InGaZnO4 (space group P2/m), interstitial F next to interstitial H, with its cations ordered, net spin 2 μB at charge +2 and 1 μB at charge +1 / HISS + one-dimensional multiphonon theory with HSE06 coupling (remark: the same atoms are lower as another defect; such values missed their lab check badly, and real capture can be far faster) / hole-capture cross section of the +1 charge state at 300 K, direct multiphonon process: 3.6e-20 cm²
GaAs, substitutional vanadium on the Ga site, net spin 2 μB at charge 0 and 3 μB at charge -1 / DD-r2SCAN + one-dimensional multiphonon theory with HSE06 coupling (remark: such values missed their lab check badly, and real capture can be far faster) / direct nonradiative multiphonon electron capture cross section at T = 300 K, initial charge state 0: 1e-15 cm²
ordered Hf0.5Zr0.5O2 (space group Pc, monoclinic), substitutional Ga on the Hf site, net spin 0 μB at charge -1 and 1 μB at charge -2 / r2SCAN + one-dimensional multiphonon theory with HSE06 coupling (remark: one charge is never the lowest (negative U); one charge would lose its carrier to a band; from an extrapolated curve; such values missed their lab check badly, and real capture can be far faster) / direct nonradiative multiphonon electron capture cross section at T = 300 K, initial charge state -1: 9.2e-23 cm²
monoclinic HfO2, substitutional P on the Hf site, net spin 1 μB at charge 0 and 0 μB at charge -1 / r2SCAN + one-dimensional multiphonon theory with HSE06 coupling (remark: one charge is never the lowest (negative U); such values missed their lab check badly, and real capture can be far faster) / direct nonradiative multiphonon electron capture cross section at T = 300 K, initial charge state 0: 5.1e-18 cm²